## W2GeSiO8 (space group Pmmm)
r2SCAN results
DOS within ~0.4 eV of EF: 0.306 states/eV per atom

## TaNbMo2P4 (space group Amm2), +1.5% biaxial strain in the (001) plane
r2SCAN results
DOS within ~0.2 eV of EF: 0.474 states/eV per atom
energy difference ΔE with respect to the unstrained lattice: 9.148 meV atom⁻¹
avg. in-plane stress (+ = tension): 6.333 GPa

## Mg2CdZn3O6 (space group Cm, monoclinic), [001] axis strained uniaxially by -0.75%
r2SCAN+D3(BJ) results
remark: doubtful
direction-averaged hole mass mh (harmonic mean): 0.911 m₀

## Ti3NbSi8 (space group Cm)
PET-OMat-S (machine-learned potential) results
remark: without LO-TO splitting
top zone-centre optical mode: 443 cm⁻¹

## SnGeS2 (space group P4/mmm)
PBEsol results
E_f: -0.32 eV per atom

## Si3C (space group Pmn21)
r2SCAN+rVV10 results
DOS within ~0.2 eV of EF: 0.093 states/eV per atom

## Sr2BiTaO6 (space group R-3, rhombohedral)
PBEsol results
low-frequency dielectric constant: 122.2

## Hf3ZrN2 (space group Immm, orthorhombic)
PBE results
ρ_calc: 11.52 g/cm3
mean nearest-neighbour (NN) spacing: 2.243 Å
unit-cell parameter a: 6.547 Å
unit-cell parameter b: 7.568 Å
c: 7.621 Å